DFT results

Au2Zn3Sn2 in P63/mmc, no. 194, substitutional Ga on the Au site (11-fold site), substitution level 1/12 by r²SCAN+SOC (remark: doubtful: it includes the strain energy of another functional's geometry) -> substitution energy 1.02 eV
Rb3LaCl6 in R-3, no. 148, substitutional Ba on the La site, substitution level 1/4 by hybrid DFT (HSE06) -> calculated width of the largest electronic gap close to EF 6.083 eV, calculated occupied-unoccupied gap 0.225 eV, total spin moment ms of the cell 1 Bohr magnetons, largest atomic spin magnetic moment 0.141 Bohr magnetons
ditantalum silicide in I4/mcm, no. 140 by r²SCAN+rVV10+SOC -> electronic density of states near the Fermi level (within about 0.4 eV) 0.489 states/eV per atom
ZrTa2AlC4 in P1, no. 1 by DFT-LDA (remark: doubtful: it includes the strain energy of another functional's geometry) -> ΔHf -0.51 eV per atom
CuAgIn2Te4 in Pm, no. 6 by DFT (r2SCAN) -> theoretical density 5.854 g cm⁻³, average nearest-neighbor distance 2.683 Å, mean nearest-neighbour (NN) distance of silver for a coordination number of 4 2.780 Å, mean nearest-neighbour (NN) distance of copper for a coordination number of 4 2.598 Å
Nb4VIr5 in P4/mmm, no. 123, (110) surface plane, 8.0 Å slab by r²SCAN+SOC -> surface energy σ 2.99 J/m²
Ba5Mg4Ga, (110) film, about 9 Å thick ({110} on the underlying cubic axes), with Sn for the outermost Ga by SG4 -> work function φ 2.54 eV
lithium azide in R-3m, no. 166 by GW (G₀W₀@r²SCAN) -> calculated band gap Eg 7.21 eV